Computed values

formula & space group & case & theory & remark & result \\
\hline
Mo3Si & Pm-3n & tantalum impurity atoms dissolved, rich limits set by the pure elements or spontaneous vacancies, ignoring other compounds & r²SCAN & this method missed its lab check; this route is in doubt & equilibrium activation energy of diffusion by Mo vacancies, from its most stable site (Mo-rich) 5.53 eV; equilibrium activation energy of diffusion by Mo vacancies, from its most stable site (Si-rich) 5.09 eV \\
reaction Rh(CH2CHCHCH2)(Cp)* → Rh(cyclo[CCHCHCHCH])(CH2CHCHCH2)* + H* on Rh(211) precovered with 7.9 NH per nm² & - & 1.78 nm² cell & rev-vdW-DF2 & this method missed its lab check on clean surfaces' barriers & activation barrier from the adsorbed reactant 0.77 eV; energy of the transition state relative to the gas-phase reactant -0.20 eV \\